Calculated properties

According to HSE06@PBE, a (110) film of BP (about 10 Å thick, with As for the outermost P) has a theoretical energy gap of 1.29 eV.
According to PBEsol, Zr2CN in R-3m has an atomic volume of 12.3 Å³ per atom.
According to revPBE+D3(BJ), V_{Sn}^{0} in Sn2GeSe6 in C2/m (27-atom host supercell) has a theoretical E_LUMO − E_HOMO of 0.172 eV.
According to PBE, ordered Sn0.25Si0.75 in P3m1 (remark: doubtful: the gap is so narrow that the bands may be crossed or inverted) has a theoretical minimum direct energy gap of 0.027 eV.
At the PBE+D3(BJ) level, RuIrBr6 in P-31m shows a unit cell dimension a of 6.471 angstrom and a c-axis lattice parameter of 5.857 angstrom.
At the PBEsol level, Zr3CN2 (001) in Immm (4.9 Å slab) shows a work function Φ of 2.68 eV.
According to PBEsol, ordered In0.4Ga0.2Al0.4P in R3m has a unit cell dimension a of 3.976 angstrom, a c-axis lattice parameter of 48.82 angstrom, a volumetric mass density of 3.787 g/cm^3, an average nearest-neighbour interatomic distance of 2.394 angstrom and an average bond length from In to its 4 closest atoms of 2.502 angstrom.
In experiments on Fe (α (bcc), Im-3m), the mean surface energy is 2.2 J/m². According to PBEsol, Fe (001) in Fm-3m (8.5 Å slab) (remark: doubtful) has a surface energy of 3.88 J/m².